TiAg2Al (space group P4/mmm) was studied in r²SCAN, where its net magnetization equals 0.31 Bohr magnetons per atom.
Within HSE, La4Ge2SSe (space group P2/m) is found to have a N(E) within ~0.4 eV of EF of 0.307 states/eV per atom.